1. (1 0 5)-oriented Li2Ba3Te2F4 surface in No. 139: DFT-r2SCAN ionization energy 3.84 eV
2. ZrSn2O6 in No. 136: DFT-r2SCAN electronic part of the relative permittivity at the r²SCAN level 4.25
3. Ti3GaC2 in P63/mmc: isotropic Eliashberg theory in r2SCAN superconducting critical temperature Tc from the isotropic Eliashberg equations 0.0 K
4. Sr10(AsO4)6(O2) in No. 147, temperature: 300: Boltzmann equation in r2SCAN BTE-calculated mean phonon thermal conductivity κph at 300 K using the r²SCAN functional 0.90 W/(m K), lowest principal lattice thermal conductivity at 300 K from the phonon Boltzmann equation with r2SCAN force constants 0.84 W/(m K), r2SCAN Boltzmann-transport lattice thermal conductivity anisotropy (highest/lowest direction) at 300 K 1.21, mean phonon Γ/ω (r2SCAN, 300 K) 7.7 %, r2SCAN coherence fraction κC/(κP + κC) at 300 K 53 %
5. Dy6ReO12 in No. 14: DFT-r2SCAN G 66 GPa, Young's modulus 174 GPa
6. KNaTa2Si4O14 in No. 7: DFT-HSE06 computed minimum direct band gap 5.65 eV, computed band gap including spin-orbit coupling 5.53 eV
7. Li2PdAg2 in No. 139: rev-vdW-DF2 total magnetic moment per atom 0.00 μB per atom
8. Na3Li3Fe3(PO4)4 in No. 199: r2SCAN+U volume 12.4 Å3/atom
9. SrHg4Cd in No. 174: DFT-r2SCAN total magnetic moment per atom 0.00 μB per atom
10. PdPtTe2 in P-3m1: DFT-r2SCAN D_calc 10.57 g cm⁻³, decomposition energy ΔEd (compound minus competing phases) 119 meV/atom, cohesive energy 3.87 eV atom⁻¹, N(EF) 0.49 per eV per atom
11. Sc4O2S3 in No. 194: r2SCAN+rVV10 D_calc 3.69 g cm⁻³, decomposition energy ΔEd (compound minus competing phases) 34 meV/atom, cohesive energy 6.33 eV atom⁻¹, N(EF) 0.39 per eV per atom
12. Sn4Sb2Te in No. 166: DFT-r2SCAN computed band-gap energy 0.00 eV
13. Ag2ZnGeTe4 in No. 82: DFT-r2SCAN total magnetic moment per atom 0.00 μB per atom
14. NaDyS2 in No. 166: r2SCAN+rVV10 with independent particles and HSE06's gap, at long wavelengths zero-frequency birefringence at the independent-particle level 0.112, zero-frequency IPA refractive index n(0) 2.22
15. NOF3 in R3m, (10-10) surface: r2SCAN+rVV10 surface formation energy 0.07 J/m²
16. Cu2HgSnTe2I2 in No. 51: DFT-r2SCAN total magnetic moment per atom 0.00 μB per atom